KNaMoO2F4 in P4/nmm, electron carriers by r²SCAN+SOC (remark: The electrons are so heavy that they may hop rather than move in bands, which the calculation assumes) -> absolute Seebeck coefficient S(T = 600 K) at doping level N = 1e+18 cm⁻³ -808 μV/K, absolute Seebeck coefficient S(T = 600 K) at doping level N = 1e+19 cm⁻³ -609 μV/K, absolute Seebeck coefficient S(T = 600 K) at doping level N = 1e+20 cm⁻³ -410 μV/K, absolute Seebeck coefficient S(T = 600 K) at doping level N = 1e+21 cm⁻³ -208 μV/K
BiCuO2 in P21/m, electrons by r²SCAN+SOC (remark: The undoped crystal's own electrons and holes change the coefficient by 10 μV/K or more up to 10¹⁸ per cm³ at 900 K, and the second set's often at heavier doping and lower temperature too. Those values hang on the gap, and on giving electrons and holes the same relaxation time. r2SCAN usually makes a gap too narrow. HSE06 gives these bands a gap of 1.75 eV) -> absolute Seebeck coefficient S(T = 600 K) at doping level N = 1e+18 cm⁻³ -493 μV/K, absolute Seebeck coefficient S(T = 600 K) at doping level N = 1e+19 cm⁻³ -298 μV/K, absolute Seebeck coefficient S(T = 600 K) at doping level N = 1e+20 cm⁻³ -127 μV/K
Ca4Ni3C5 (calcium nickel carbide) in C2/m, hole carriers by r²SCAN+SOC (remark: The undoped crystal's own electrons and holes change the coefficient by 10 μV/K or more up to 10²¹ per cm³ at 300 K, up to 10²¹ at 600 K and up to 10²¹ at 900 K, and the second set's often at heavier doping and lower temperature too. Those values, of which some even have their sign reversed, hang on the overlap, and on giving electrons and holes the same relaxation time. r2SCAN can close a real gap. HSE06 gives these bands no gap) -> absolute Seebeck coefficient S(T = 600 K) at doping level N = 1e+18 cm⁻³ -12 μV/K, absolute Seebeck coefficient S(T = 600 K) at doping level N = 1e+19 cm⁻³ -12 μV/K, absolute Seebeck coefficient S(T = 600 K) at doping level N = 1e+20 cm⁻³ -12 μV/K, absolute Seebeck coefficient S(T = 600 K) at doping level N = 1e+21 cm⁻³ -14 μV/K
BaAlNbO5 in C2/c, electrons by r²SCAN+SOC -> absolute Seebeck coefficient S(T = 600 K) at doping level N = 1e+18 cm⁻³ -780 μV/K, absolute Seebeck coefficient S(T = 600 K) at doping level N = 1e+19 cm⁻³ -582 μV/K, absolute Seebeck coefficient S(T = 600 K) at doping level N = 1e+20 cm⁻³ -384 μV/K, absolute Seebeck coefficient S(T = 600 K) at doping level N = 1e+21 cm⁻³ -187 μV/K
CuCdAlS3 (copper cadmium aluminum sulfide) in Cm, hole carriers by HSE06+SOC -> absolute Seebeck coefficient S(T = 600 K) at doping level N = 1e+18 cm⁻³ 659 μV/K, absolute Seebeck coefficient S(T = 600 K) at doping level N = 1e+19 cm⁻³ 460 μV/K, absolute Seebeck coefficient S(T = 600 K) at doping level N = 1e+20 cm⁻³ 262 μV/K, absolute Seebeck coefficient S(T = 600 K) at doping level N = 1e+21 cm⁻³ 80 μV/K
BaYAgS3 in Cmcm, electrons by HSE06+SOC -> absolute Seebeck coefficient S(T = 600 K) at doping level N = 1e+18 cm⁻³ -543 μV/K, absolute Seebeck coefficient S(T = 600 K) at doping level N = 1e+19 cm⁻³ -347 μV/K, absolute Seebeck coefficient S(T = 600 K) at doping level N = 1e+20 cm⁻³ -164 μV/K, absolute Seebeck coefficient S(T = 600 K) at doping level N = 1e+21 cm⁻³ -48 μV/K
Ca2InNbO6 (calcium indium niobium oxide) in P21/c, electron carriers by r²SCAN+SOC -> absolute Seebeck coefficient S(T = 600 K) at doping level N = 1e+18 cm⁻³ -655 μV/K, absolute Seebeck coefficient S(T = 600 K) at doping level N = 1e+19 cm⁻³ -458 μV/K, absolute Seebeck coefficient S(T = 600 K) at doping level N = 1e+20 cm⁻³ -270 μV/K, absolute Seebeck coefficient S(T = 600 K) at doping level N = 1e+21 cm⁻³ -119 μV/K
anorthite (CaAl2Si2O8) in P-1, holes by r²SCAN+SOC (remark: The holes are so heavy that they may hop rather than move in bands, which the calculation assumes) -> absolute Seebeck coefficient S(T = 600 K) at doping level N = 1e+18 cm⁻³ 805 μV/K, absolute Seebeck coefficient S(T = 600 K) at doping level N = 1e+19 cm⁻³ 606 μV/K, absolute Seebeck coefficient S(T = 600 K) at doping level N = 1e+20 cm⁻³ 408 μV/K, absolute Seebeck coefficient S(T = 600 K) at doping level N = 1e+21 cm⁻³ 212 μV/K
Nd2O2Se (neodymium oxyselenide) in P-3m1, hole carriers by hybrid DFT (HSE06) -> absolute Seebeck coefficient S(T = 600 K) at doping level N = 1e+18 cm⁻³ 659 μV/K, absolute Seebeck coefficient S(T = 600 K) at doping level N = 1e+19 cm⁻³ 461 μV/K, absolute Seebeck coefficient S(T = 600 K) at doping level N = 1e+20 cm⁻³ 266 μV/K, absolute Seebeck coefficient S(T = 600 K) at doping level N = 1e+21 cm⁻³ 91 μV/K
ZnS in P63mc, holes by r²SCAN+SOC -> absolute Seebeck coefficient S(T = 600 K) at doping level N = 1e+20 cm⁻³ 285 μV/K
Nb5Ga13 intermetallic in Cmmm, hole carriers by HSE06+SOC -> absolute Seebeck coefficient S(T = 600 K) at doping level N = 1e+18 cm⁻³ 18 μV/K, absolute Seebeck coefficient S(T = 600 K) at doping level N = 1e+19 cm⁻³ 18 μV/K, absolute Seebeck coefficient S(T = 600 K) at doping level N = 1e+20 cm⁻³ 18 μV/K, absolute Seebeck coefficient S(T = 600 K) at doping level N = 1e+21 cm⁻³ 18 μV/K
MgZnSeS in P3m1, electrons by HSE06+SOC -> absolute Seebeck coefficient S(T = 600 K) at doping level N = 1e+18 cm⁻³ -382 μV/K, absolute Seebeck coefficient S(T = 600 K) at doping level N = 1e+19 cm⁻³ -194 μV/K, absolute Seebeck coefficient S(T = 600 K) at doping level N = 1e+20 cm⁻³ -62 μV/K
BiScV2O8 (bismuth scandium vanadium oxide) in P-3m1, hole carriers by HSE06+SOC -> absolute Seebeck coefficient S(T = 600 K) at doping level N = 1e+18 cm⁻³ 739 μV/K, absolute Seebeck coefficient S(T = 600 K) at doping level N = 1e+19 cm⁻³ 540 μV/K, absolute Seebeck coefficient S(T = 600 K) at doping level N = 1e+20 cm⁻³ 343 μV/K, absolute Seebeck coefficient S(T = 600 K) at doping level N = 1e+21 cm⁻³ 151 μV/K
half-Heusler ErPdSb, hole carriers by r²SCAN+SOC (remark: The undoped crystal's own electrons and holes change the coefficient by 10 μV/K or more up to 10¹⁸ per cm³ at 300 K, up to 10¹⁹ at 600 K and up to 10²⁰ at 900 K, and the second set's often at heavier doping and lower temperature too. Those values hang on the gap, and on giving electrons and holes the same relaxation time. In the DFT code and without spin-orbit coupling, HSE06 gives these bands a gap of 0.43 eV) -> absolute Seebeck coefficient S(T = 600 K) at doping level N = 1e+18 cm⁻³ 55 μV/K, absolute Seebeck coefficient S(T = 600 K) at doping level N = 1e+19 cm⁻³ 152 μV/K, absolute Seebeck coefficient S(T = 600 K) at doping level N = 1e+20 cm⁻³ 126 μV/K
NaScCl4 (sodium scandium chloride) in Pbcn, hole carriers by r²SCAN+SOC (remark: The holes are so heavy that they may hop rather than move in bands, which the calculation assumes) -> absolute Seebeck coefficient S(T = 600 K) at doping level N = 1e+18 cm⁻³ 784 μV/K, absolute Seebeck coefficient S(T = 600 K) at doping level N = 1e+19 cm⁻³ 586 μV/K, absolute Seebeck coefficient S(T = 600 K) at doping level N = 1e+20 cm⁻³ 388 μV/K, absolute Seebeck coefficient S(T = 600 K) at doping level N = 1e+21 cm⁻³ 197 μV/K
BaGaTaO5 (barium gallium tantalum oxide) in C2/c, hole carriers by r²SCAN+SOC -> absolute Seebeck coefficient S(T = 600 K) at doping level N = 1e+18 cm⁻³ 782 μV/K, absolute Seebeck coefficient S(T = 600 K) at doping level N = 1e+19 cm⁻³ 584 μV/K, absolute Seebeck coefficient S(T = 600 K) at doping level N = 1e+20 cm⁻³ 386 μV/K, absolute Seebeck coefficient S(T = 600 K) at doping level N = 1e+21 cm⁻³ 192 μV/K
Ag2CdSiSeS3 in Cm, electron carriers by r²SCAN+SOC -> absolute Seebeck coefficient S(T = 600 K) at doping level N = 1e+18 cm⁻³ -380 μV/K, absolute Seebeck coefficient S(T = 600 K) at doping level N = 1e+19 cm⁻³ -192 μV/K, absolute Seebeck coefficient S(T = 600 K) at doping level N = 1e+20 cm⁻³ -63 μV/K
K3Nb3O6(BO3)2 in P31m, hole carriers by r²SCAN+SOC (remark: The holes are so heavy that they may hop rather than move in bands, which the calculation assumes) -> absolute Seebeck coefficient S(T = 600 K) at doping level N = 1e+18 cm⁻³ 886 μV/K, absolute Seebeck coefficient S(T = 600 K) at doping level N = 1e+19 cm⁻³ 687 μV/K, absolute Seebeck coefficient S(T = 600 K) at doping level N = 1e+20 cm⁻³ 489 μV/K, absolute Seebeck coefficient S(T = 600 K) at doping level N = 1e+21 cm⁻³ 294 μV/K
Cu4TiSe4 (copper titanium selenide) in I-42m, electron carriers by HSE06+SOC -> absolute Seebeck coefficient S(T = 600 K) at doping level N = 1e+18 cm⁻³ -695 μV/K, absolute Seebeck coefficient S(T = 600 K) at doping level N = 1e+19 cm⁻³ -497 μV/K, absolute Seebeck coefficient S(T = 600 K) at doping level N = 1e+20 cm⁻³ -302 μV/K, absolute Seebeck coefficient S(T = 600 K) at doping level N = 1e+21 cm⁻³ -136 μV/K
TlTbTe2 (thallium terbium telluride) in R-3m, hole carriers by hybrid DFT (HSE06) -> absolute Seebeck coefficient S(T = 600 K) at doping level N = 1e+18 cm⁻³ 380 μV/K, absolute Seebeck coefficient S(T = 600 K) at doping level N = 1e+19 cm⁻³ 193 μV/K, absolute Seebeck coefficient S(T = 600 K) at doping level N = 1e+20 cm⁻³ 66 μV/K
MgTi2O5 (magnesium dititanate) in C2/c, electron carriers by r²SCAN+SOC -> absolute Seebeck coefficient S(T = 600 K) at doping level N = 1e+18 cm⁻³ -790 μV/K, absolute Seebeck coefficient S(T = 600 K) at doping level N = 1e+19 cm⁻³ -592 μV/K, absolute Seebeck coefficient S(T = 600 K) at doping level N = 1e+20 cm⁻³ -394 μV/K, absolute Seebeck coefficient S(T = 600 K) at doping level N = 1e+21 cm⁻³ -202 μV/K
CdZnSe2 (cadmium zinc selenide) in Pmn21, hole carriers by r²SCAN+SOC -> absolute Seebeck coefficient S(T = 600 K) at doping level N = 1e+18 cm⁻³ 576 μV/K, absolute Seebeck coefficient S(T = 600 K) at doping level N = 1e+19 cm⁻³ 380 μV/K, absolute Seebeck coefficient S(T = 600 K) at doping level N = 1e+20 cm⁻³ 204 μV/K, absolute Seebeck coefficient S(T = 600 K) at doping level N = 1e+21 cm⁻³ 83 μV/K
YScO2S in P4mm, holes by r²SCAN+SOC -> absolute Seebeck coefficient S(T = 600 K) at doping level N = 1e+18 cm⁻³ 774 μV/K, absolute Seebeck coefficient S(T = 600 K) at doping level N = 1e+19 cm⁻³ 576 μV/K, absolute Seebeck coefficient S(T = 600 K) at doping level N = 1e+20 cm⁻³ 380 μV/K, absolute Seebeck coefficient S(T = 600 K) at doping level N = 1e+21 cm⁻³ 195 μV/K
Be2(BO3)F in R-3c, electron carriers by r²SCAN+SOC -> absolute Seebeck coefficient S(T = 600 K) at doping level N = 1e+18 cm⁻³ -522 μV/K, absolute Seebeck coefficient S(T = 600 K) at doping level N = 1e+19 cm⁻³ -326 μV/K, absolute Seebeck coefficient S(T = 600 K) at doping level N = 1e+20 cm⁻³ -145 μV/K
SrCaZnSbAs in Cmc21, electrons by r²SCAN+SOC (remark: The undoped crystal's own electrons and holes change the coefficient by 10 μV/K or more up to 10¹⁸ per cm³ at 900 K, and the second set's often at heavier doping and lower temperature too. Those values hang on the gap, and on giving electrons and holes the same relaxation time. r2SCAN usually makes a gap too narrow. HSE06 gives these bands a gap of 0.83 eV) -> absolute Seebeck coefficient S(T = 600 K) at doping level N = 1e+18 cm⁻³ -487 μV/K, absolute Seebeck coefficient S(T = 600 K) at doping level N = 1e+19 cm⁻³ -294 μV/K, absolute Seebeck coefficient S(T = 600 K) at doping level N = 1e+20 cm⁻³ -123 μV/K
Ge3Te2Se in C2/m, electrons by r²SCAN+SOC (remark: The undoped crystal's own electrons and holes change the coefficient by 10 μV/K or more up to 10¹⁸ per cm³ at 300 K, up to 10¹⁹ at 600 K and up to 10²⁰ at 900 K, and the second set's often at heavier doping and lower temperature too. Those values, of which some even have their sign reversed, hang on the gap, and on giving electrons and holes the same relaxation time. r2SCAN usually makes a gap too narrow. HSE06 gives these bands a gap of 0.31 eV) -> absolute Seebeck coefficient S(T = 600 K) at doping level N = 1e+18 cm⁻³ 46 μV/K, absolute Seebeck coefficient S(T = 600 K) at doping level N = 1e+19 cm⁻³ -165 μV/K, absolute Seebeck coefficient S(T = 600 K) at doping level N = 1e+20 cm⁻³ -232 μV/K, absolute Seebeck coefficient S(T = 600 K) at doping level N = 1e+21 cm⁻³ -114 μV/K
rhombohedral BaCeO3 in R-3c, holes by r²SCAN+SOC -> absolute Seebeck coefficient S(T = 600 K) at doping level N = 1e+18 cm⁻³ 687 μV/K, absolute Seebeck coefficient S(T = 600 K) at doping level N = 1e+19 cm⁻³ 490 μV/K, absolute Seebeck coefficient S(T = 600 K) at doping level N = 1e+20 cm⁻³ 302 μV/K, absolute Seebeck coefficient S(T = 600 K) at doping level N = 1e+21 cm⁻³ 159 μV/K
Cd4ZnTe5 in R3m, electrons by HSE06+SOC -> absolute Seebeck coefficient S(T = 600 K) at doping level N = 1e+18 cm⁻³ -301 μV/K, absolute Seebeck coefficient S(T = 600 K) at doping level N = 1e+19 cm⁻³ -130 μV/K, absolute Seebeck coefficient S(T = 600 K) at doping level N = 1e+20 cm⁻³ -37 μV/K
Ba4ZrTi3O12 (barium zirconium titanium oxide) in R-3m, hole carriers by HSE06+SOC -> absolute Seebeck coefficient S(T = 600 K) at doping level N = 1e+18 cm⁻³ 736 μV/K, absolute Seebeck coefficient S(T = 600 K) at doping level N = 1e+19 cm⁻³ 538 μV/K, absolute Seebeck coefficient S(T = 600 K) at doping level N = 1e+20 cm⁻³ 342 μV/K, absolute Seebeck coefficient S(T = 600 K) at doping level N = 1e+21 cm⁻³ 164 μV/K
NaI·2H2O in P-1, electron carriers by r²SCAN+SOC -> absolute Seebeck coefficient S(T = 600 K) at doping level N = 1e+18 cm⁻³ -464 μV/K, absolute Seebeck coefficient S(T = 600 K) at doping level N = 1e+19 cm⁻³ -269 μV/K, absolute Seebeck coefficient S(T = 600 K) at doping level N = 1e+20 cm⁻³ -104 μV/K
Ba2InSbS5 in Cmc21, electron carriers by HSE06+SOC -> absolute Seebeck coefficient S(T = 600 K) at doping level N = 1e+18 cm⁻³ -638 μV/K, absolute Seebeck coefficient S(T = 600 K) at doping level N = 1e+19 cm⁻³ -439 μV/K, absolute Seebeck coefficient S(T = 600 K) at doping level N = 1e+20 cm⁻³ -244 μV/K, absolute Seebeck coefficient S(T = 600 K) at doping level N = 1e+21 cm⁻³ -62 μV/K
BaErCuS3 (barium erbium copper sulfide) in Cmcm, electron carriers by hybrid DFT (HSE06) -> absolute Seebeck coefficient S(T = 600 K) at doping level N = 1e+18 cm⁻³ -511 μV/K, absolute Seebeck coefficient S(T = 600 K) at doping level N = 1e+19 cm⁻³ -315 μV/K, absolute Seebeck coefficient S(T = 600 K) at doping level N = 1e+20 cm⁻³ -138 μV/K